Simulation summary

With r2SCAN+rVV10, we obtain for CrMnO₃ (space group #2) a mass density of 5.24 g/cc, an energy relative to the most stable decomposition products of 19 meV per atom and a crystal binding energy relative to isolated atoms of 5.44 eV atom⁻¹.